Calculated properties

According to DFT-r2SCAN, Al-site Zn (site 2 of 4) in TiWPt2Al4 in Pmm2, No. 25 (1 out of 16) has a N(E) within ~0.4 eV of EF of 0.502 states/eV per atom.